Computed values

r2SCAN run on spinel Cr2CuS4, (310) surface finished: work function φ = 5.8 eV
r2SCAN run on orthorhombic Co2Ni4P6Sr3 (space group Immm), (010) surface finished: work function φ = 1.7 eV
r2SCAN run on LaHg2 (space group P63/mmc), (10-11) surface finished: work function φ = 3.0 eV
r2SCAN run on cubic Mn4Ta3Zr (space group Im-3m), (211) surface, spin polarization neglected finished: work function φ = 4.1 eV
r2SCAN run on rhombohedral Ni4P2Sc (space group R-3m), (01-18) surface, spin polarization neglected finished: work function φ = 4.0 eV
r2SCAN run on tetragonal N4Sc4Ti (space group I4/m), (310) surface finished: work function φ = 2.4 eV
r2SCAN run on orthorhombic Fe2GaY6 (space group Immm), (010) surface finished: work function φ = 2.9 eV
r2SCAN run on trigonal Ru4Sc3Zn5 (space group P-3m1), (11-20) surface finished: work function φ = 4.1 eV
r2SCAN run on orthorhombic B3Co3CrMn2 (space group Pmma), (100) surface finished: work function φ = 4.3 eV
PBEsol run on rhombohedral GeLa2Rh3 (space group R-3m), (01-12) surface finished: work function φ = 3.4 eV
r2SCAN run on monoclinic C4HfNb5 (space group C2/m), (100) surface finished: work function φ = 4.2 eV
PBEsol run on cubic FeMo3 (space group Pm-3n), (111) surface finished: work function φ = 4.2 eV
r2SCAN run on monoclinic AsGeV2 (space group P2_1/m), (101) surface finished: work function φ = 4.6 eV
PBEsol run on orthorhombic FeN2Na2 (space group Ibam), (121) surface finished: work function φ = 2.1 eV
r2SCAN run on orthorhombic C4MnSc3 (space group Immm), (112) surface finished: work function φ = 3.4 eV
r2SCAN run on Co2FeSi (space group Fm-3m), (211) surface finished: work function φ = 4.3 eV
r2SCAN run on B2 AuMg, (221) surface finished: work function φ = 3.9 eV
PBEsol run on hexagonal MgMo3N6V (space group P6_322), (0001) surface finished: work function φ = 3.2 eV
r2SCAN run on Os2TaAl (space group Fm-3m), (110) surface finished: work function φ = 4.8 eV
r2SCAN run on Mn2SiN3 (space group Cmc21), (100) surface finished: work function φ = 3.8 eV
r2SCAN run on orthorhombic In2Lu2NiSn4 (space group Cmmm), (130) surface, spin polarization neglected finished: work function φ = 4.3 eV
r2SCAN run on orthorhombic CrNiSi4Sm2 (space group Pmmn), (010) surface finished: work function φ = 4.0 eV
r2SCAN run on monoclinic CoPd2SiSr2 (space group C2/m), (001) surface finished: work function φ = 2.0 eV
PBEsol run on tetragonal CaNNi (space group P4_2/mmc), (102) surface, spin polarization neglected finished: work function φ = 3.4 eV